Q: What does r²SCAN ΔSCF on r²SCAN+rVV10 geometries give for a Cl atom (in Cl5W; bonded to W) of reacted WCl6 (split into Cl5W (on Ir) and Cl (on Ir)) on Ir(111) (clean surface) (surface concentration Γ = 0.98 nm⁻²) (remark: not checked against measurements; other products may be lower)?
A: The initial-state contribution to the Cl 2p3/2 core-level shift relative to Cl bonded to W in gas-phase WCl₆, with the work function of the adsorbate-free surface added is -0.64 eV.

Task: estimate the r²SCAN ΔSCF on r²SCAN+rVV10 geometries result for a Cl atom (in ClMoO2; bonded to Mo) of the adsorbed product of the step O-H* + MoO2Cl2 → O-MoO2Cl* + HCl on (111) facet of Y₂O₃ in the bixbyite structure, hydroxylated to 3.1 bridging OH per nm² (surface concentration Γ = 0.52 nm⁻²) (remark: not checked against measurements; the product may have lower forms).
Answer: initial-state contribution to the Cl 2p3/2 core-level shift relative to Cl bonded to Mo in gas-phase MoO₂Cl₂ -1.03 eV

Q: What does r²SCAN ΔSCF on r²SCAN+rVV10 geometries give for a Cl atom (bonded to Cl, and to Hf of the surface) of intact adsorbed Cl2 on hydroxylated monoclinic HfO2(-111), with 2.3 terminal OH and 2.3 bridging OH per nm² (coverage 0.76 per nm²) (remark: not checked against measurements)?
A: The chlorine 2p3/2 binding energy shift excluding final-state relaxation (measured from Cl bonded to one neighbouring Cl in Cl₂ vapour) is -0.13 eV.

Task: estimate the r²SCAN ΔSCF on r²SCAN+rVV10 geometries result for a Cl atom (bonded to Hf) of intact adsorbed HfCl4 on W(110) (clean surface) (surface concentration Γ = 0.88 nm⁻²) (remark: not checked against measurements).
Answer: initial-state contribution to the Cl 2p3/2 core-level shift relative to Cl bonded to Hf in gas-phase HfCl₄, with the work function of the adsorbate-free surface added -0.96 eV